DFT results

Task: estimate the DFT (LDA) result for LaYIn₂S₆ (Pmn2₁) (remark: doubtful: the cell and its end members may not have kept one structure).
Answer: energy of mixing from YInS3 and LaInS3 in the Pnma structure 1.958 meV/atom

Q: What does DFT-r2SCAN give for Mg₃Hg₄S₅Se₂ (R3m) (remark: without LO-TO splitting)?
A: The top optical phonon is 374 cm-1.

Q: What does LDA+SOC give for ScZrNiZn (P4mm)?
A: The density of states within about 0.4 eV of the Fermi level is 0.904 states/eV per atom.

Q: What does DFT-r2SCAN give for LaAuCuGa (R3m)?
A: The volume is 21 Å³/atom.

Task: estimate the DFT-PBEsol result for Sc₃Ru₂Ni (P4/mmm).
Answer: bulk modulus 142 GPa

Task: estimate the DFT (LDA) result for MgGaAlSeS2Te (P1) (-1.6% biaxial strain in the (001) plane).
Answer: volume 24 Å³/atom

Q: What does SevenNet-l3i5 (machine-learned potential) give for CsRb3Co2O4 (Amm2)?
A: The shear modulus (Hill average) is 10.16 GPa, the Young's modulus (Hill average) is 26.97 GPa, the Poisson's ratio (Hill average) is 0.327, the longitudinal speed of sound in a polycrystal is 3.207 km/s, the transverse speed of sound in a polycrystal is 1.626 km/s and the elastic Debye temperature is 186.4 K.

Q: What does DFT-PBEsol give for SnGe₅Se₅Te (P3m1) (at 1.5 GPa)?
A: The calculated band gap is 0.4 eV.

Q: What does DFT-r2SCAN give for hexagonal-diamond germanium (P6₃/mmc) (sheared by +3% between the [0001] and [112̄0] axes) (remark: doubtful: the gap is so narrow that the bands may be crossed or inverted)?
A: The calculated smallest direct gap is 0.046 eV.

Task: estimate the AM05 result for WNbMoAl (P4mm) (remark: doubtful).
Answer: mean Fermi velocity 2.770 10⁵ m/s

Q: What does DFT-r2SCAN give for YScO₄ (Cm) (biaxially strained by +2% in the (010) plane)?
A: The lowest optical phonon at the zone centre (negative if imaginary) is 161.7 cm⁻¹, the mean electronic relative permittivity is 4.186 and the long-wavelength refractive index (mean over directions) is 2.046.

Q: What does DFT-HSE06 give for MgAu2Sn (P4/mmm)?
A: The energy of formation is -0.3 eV/atom.

Q: What does rVV10 give for ZrTiSnTe₆ (P3m1)?
A: The elastic constant C33 is 38.51 GPa, the elastic constant C44 is 7.01 GPa and the Poisson's ratio (Hill average) is 0.324.

Q: What does DFT-PBEsol give for BeZnGeSiAs4 (I-4)?
A: The volume is 20 Å³/atom.

Q: What does BLYP give for CrPt₄Pd (Pmmm)?
A: The density of states within about 0.4 eV of the Fermi level is 1.280 states/eV per atom, the spin polarisation near the Fermi level is 28.69 % and the largest spin moment on one atom is 2.399 μB.

Q: What does r2SCAN0 give for CdSnF₆ (Fm3̄m) (same cell size and shape as CaSnF₆)?
A: The calculated band gap is 7.2 eV.

Task: estimate the OFR2 result for NiCu₂Sn₄ (C2/m) (remark: doubtful: it includes the strain energy of another functional's geometry).
Answer: energy of formation -0.1 eV/atom

Q: What does DFT-HSE06 give for Au₂GeS₃ (Cc)?
A: The energy of formation is -0.1 eV/atom.

Q: What does DFT-r2SCAN give for MgPtPdSn (Pmmm)?
A: The volume is 17 Å³/atom.

Task: estimate the vdW-DF3-opt2 result for Mg₂CuSn (P4/mmm).
Answer: energy of formation -0.1 eV/atom

Task: estimate the DFT-r2SCAN result for Pb₂Zn₂BiSbF₂ (P4mm).
Answer: calculated band gap 0.0 eV

Task: estimate the DFT-HSE06 result for Ba₃PtAu₂P₃ (R32).
Answer: lowest optical phonon at the zone centre (negative if imaginary) 65.64 cm⁻¹

Q: What does DFT-r2SCAN give for Y₂SbTe (P4/mmm) (same cell size and shape as In₂SbTe)?
A: The mean distance to the nearest neighbour is 3.050 Å and the mean distance from the Y site to its 6 nearest neighbours is 3.074 Å.

Task: estimate the optB86b-vdW result for SrPt₆B₂ (P6/mmm).
Answer: volume 17 Å³/atom